- β-MoB2 (space group R-3m), Al substituting for Mo, substituted fraction x = 1/8: r2SCAN+SOC substitution energy 1.59 eV
- triclinic Sr2B2S5 (space group P1), Sb substituting for S (site 5 of 5), substituted fraction x = 1/20: r2SCAN substitution energy 3.52 eV
- rhombohedral Sc7CoCl12 (space group R-3), Ti substituting for Sc (next to 5 Cl and 1 Co), substituted fraction x = 1/14: vdW-DF2 (remark: doubtful: it includes the strain energy of another functional's geometry) substitution energy 1.23 eV
- rhombohedral Sr3V2O8 (space group R-3m), Ca substituting for Sr (6-fold site), substituted fraction x = 1/12: r2SCAN substitution energy 0.40 eV
- tetragonal AgHg2AlS4 (space group I-42m), Pb substituting for Ag, substituted fraction x = 1/5: HSE06 (remark: doubtful: it includes the strain energy of another functional's geometry) substitution energy 1.14 eV
- trigonal BaCaZn2Ga2 (space group P-3m1), Al substituting for Ga, substituted fraction x = 1/8: BEEF-vdW (remark: doubtful: it includes the strain energy of another functional's geometry) substitution energy 0.44 eV
- monoclinic CaGaAlS4 (space group C2/c), Zn substituting for Ga, substituted fraction x = 1/6: r2SCAN+rVV10 (remark: doubtful: it includes the strain energy of another functional's geometry) substitution energy 1.22 eV
- Zn3SSe2 (space group Cm), Te substituting for Se (site 1 of 4), 1 in 12: LDA (remark: doubtful: it includes the strain energy of another functional's geometry) substitution energy 0.81 eV
- monoclinic HfSeTe (space group Cm), I substituting for Te (site 4 of 5), substituted fraction x = 1/10: HSE06+D3(BJ) substitution energy -0.42 eV
- cubic Cs2LiBiCl6 (space group Fm-3m), Zr substituting for Bi, substituted fraction x = 1/4: PBEsol substitution energy -2.60 eV
- D019 Ni3In, Y substituting for In, substituted fraction x = 1/6: PBEsol substitution energy -0.45 eV
- C15 EuPt2, Ir substituting for Pt, substituted fraction x = 1/16: r2SCAN substitution energy 0.72 eV